wurtzite zinc monoxide in P6_3mc, In–vacancy defect pair (In_Zn–Va_Zn), charge 0, spin 1/2, about C1 symmetry, nucleus: Zn with 4 O at 1.93 to 2.00 Å, 2.0 Å from the atom with the most spin / HSE06 (remark: the isotropic part lacks core polarization) / isotropic hyperfine coupling constant of ⁶⁷Zn: -18.7 MHz / ⁶⁷Zn anisotropic hyperfine constant b (A∥ = a + 2b): -1.71 MHz